compound; symmetry; theory; E_form [eV atom⁻¹]
La₂AlB₁₀; I-4m2; r²SCAN; -0.6